Simulation summary

1. Ba4CuZn (P4/mmm), (110) surface, 11.3 Å film: HSE06 average DOS within approximately ±0.2 eV of the Fermi level 0.902 states/eV per atom